Calculated properties

1. P63/mmc Re(10-10) on R-3m CuAlO2(01-12): r²SCAN+rVV10 (remark: this method failed a lab check: work of separation) work of separation 1.88 J m-2